{"compound": "GdPdSb", "system": "(10-10) film, about 8 Å thick", "method": "HSE03", "largest on-site spin moment [μB]": 7.111}
{"compound": "Hf2Ge", "space_group": "I4/mcm", "system": "W substituting for Ge, 1 in 8", "method": "r2SCAN+SOC", "remark": "doubtful: it includes the strain energy of another functional's geometry", "substitutional energy [eV]": 3.70}
{"compound": "TaNi₄Cu", "space_group": "F4̄3m, cubic", "system": "neutral interstitial carbon, cell size N_atoms = 24", "method": "OFR2", "electronic density of states near the Fermi level (within about 0.4 eV) [states/eV per atom]": 0.687}
{"compound": "Pd₃Se₂", "space_group": "R32, rhombohedral", "system": "(0001) face, film 5.2 angstroms in thickness", "method": "HSE06 hybrid DFT", "theoretical Eg [eV]": 0.00}
{"compound": "HfNi₂Si₂", "space_group": "I4/mmm, tetragonal", "system": "(100) face, film 7.4 angstroms in thickness", "method": "r2SCAN meta-GGA", "surface energy σ [J/m2]": 2.45}
{"compound": "Rb₂LaBiS₄", "space_group": "P2/m, monoclinic", "system": "neutral sulfur vacancy (next to 1 Bi and 2 La), cell size N_atoms = 32", "method": "HSE06 hybrid DFT", "theoretical widest band gap in the vicinity of the Fermi level [eV]": 1.615, "theoretical ε(lowest unoccupied) − ε(highest occupied) [eV]": 1.615}
{"compound": "TlAlPo2", "space_group": "I4/mcm", "method": "GGA-PBEsol", "elastic stiffness constant C44 [GPa]": 19.67, "Poisson's ratio (Voigt–Reuss–Hill average)": 0.268, "longitudinal wave velocity of the polycrystalline aggregate [km/s]": 2.386, "transverse wave speed cT in a polycrystalline solid [km/s]": 1.344, "elastic Debye temperature θD [K]": 140.8}
{"compound": "Ta₂WCN₂", "space_group": "P3m1, trigonal", "method": "WC", "electronic density of states near the Fermi level (within about 0.4 eV) [states/eV per atom]": 0.135}
{"compound": "Hf₄Nb₃C₇", "space_group": "C2/m, monoclinic", "method": "GGA-PBEsol", "electronic density of states near the Fermi level (within about 0.4 eV) [states/eV per atom]": 0.275}
{"compound": "Nb₂CrPt₉", "space_group": "P4/mmm, tetragonal", "system": "neutral chromium on the platinum site (site 2 of 4), cell size N_atoms = 24", "method": "MS0", "electronic density of states near the Fermi level (within about 0.4 eV) [states/eV per atom]": 0.591, "electron spin polarization in an energy window around EF [%]": 9.11, "total spin magnetic moment of the cell [μB]": 11.49, "largest on-site spin moment [μB]": 3.500}
{"compound": "TiTaRu₂", "space_group": "Cmmm, orthorhombic", "system": "manganese-on-ruthenium substitution (site 1 of 2), 1 of 12 replaced", "method": "r2SCAN meta-GGA", "a-axis lattice constant [Å]": 6.214, "b [Å]": 18.60, "c-axis lattice parameter [Å]": 3.102, "average nearest-neighbor distance at the 14-coordinate dopant site [Å]": 2.845, "volumetric strain based on volume per atom [%]": -0.732}
{"compound": "PdRhAg", "space_group": "P2/m, monoclinic", "method": "HSE06 hybrid DFT", "theoretical Eg [eV]": 0.00}
{"compound": "TiNbCAs", "space_group": "P6̄m2, hexagonal", "system": "(112̄0) face, film 4.9 angstroms in thickness", "method": "GGA-PBEsol", "electronic density of states near the Fermi level (within about 0.2 eV) [states/eV per atom]": 0.424}
{"compound": "LaPd₄Zn", "space_group": "Cmmm, orthorhombic", "method": "r2SCAN meta-GGA", "electronic density of states near the Fermi level (within about 0.4 eV) [states/eV per atom]": 0.346}
{"compound": "CsKNa2Se2", "space_group": "P21/m", "method": "evGW0@r2SCAN", "theoretical Eg [eV]": 3.68}
{"compound": "TiTa₅Pt₂", "space_group": "P4̄m2, tetragonal", "method": "r2SCAN meta-GGA", "a-axis lattice constant [Å]": 5.154, "c-axis lattice parameter [Å]": 5.107, "ρ_calc [g/cm³]": 16.44, "mean distance to the closest neighbouring atom [Å]": 2.635, "average bond length from Pt to its 12 closest atoms [Å]": 2.873}